monoclinic Ca$_2$Ag$_3$AsO$_6$ (#12)
functional: r2SCAN meta-GGA
static dielectric constant ε$_0$: 9

monoclinic AgCuFeF$_6$ (#15)
functional: r²SCAN+U and HSE06
static dielectric constant ε$_0$: 7